First-principles data

Compound  Space group  Method  Energy relative to competing phases [meV per atom]  N(E_F) [per eV per atom]
B₂Mg₄Sn  C2/m  r2SCAN  58  0.27